Computed values

[r2SCAN on HSE06 geometries] HfZrO4 (Pc), Rh on Hf's site, polar orthorhombic phase, Hf and Zr in alternate (001) planes, charge -2, spin 1/2, about C1 symmetry, nucleus: O with 1 Hf at 2.13 Å, 1 Rh at 2.13 Å and 2 Zr at 2.15 to 2.22 Å, 2.13 Å from the atom with the most spin (remark: in a test radical the isotropic part was over 25% off the all-electron value): isotropic part of the ¹⁷O hyperfine tensor = -10.2 MHz, anisotropic ¹⁷O hyperfine coupling constant b (A∥ = a + 2b) = -1.28 MHz
[hybrid DFT (HSE06)] beta-Ga2O3 (C2/m), N on O's site next to S on O's site, charge 0, spin 1/2, on the O site with 3 Ga at a mean 1.91 Å and the O site with 3 Ga at a mean 1.87 Å, about C1 symmetry, nucleus: O with 3 Ga at 1.84 to 1.94 Å, 3.03 Å from the atom with the most spin (remark: this charge is never the stable one): isotropic part of the ¹⁷O hyperfine tensor = -1.89 MHz, anisotropic ¹⁷O hyperfine coupling constant b (A∥ = a + 2b) = -3.01 MHz, electric quadrupole interaction constant eQV_zz/h of O-17 = 6.43 MHz, nuclear quadrupole coupling asymmetry η = 0.05, integrated spin magnetization in the atom's Voronoi volume = 0.016 electrons, spin-up minus spin-down p occupation in the atom's PAW sphere = 0.013 electrons